First-principles data

compound & symmetry & case & theory & remark & result \\
\hline
CsRbPbCl6 & F-43m & - & DFT-LDA & doubtful & hole mass (harmonic mean over directions) 1.235 m_e \\
TaNbO5 & Pmc21 & -4.5% uniaxial strain along [100] & GGA-PBEsol & - & hole mass (harmonic mean over directions) 1.584 m_e; uniaxial stress, positive in tension -13.04 GPa \\